Calculated properties

rhombohedral lanthanum molybdenum oxide La6MoO12 (R-3) / TM / calculated direct gap E_g,dir: 2.570 eV